DFT results

PbSi9 (space group I-4) by PET-OMat-S (machine-learned potential) -> bulk modulus B 77 GPa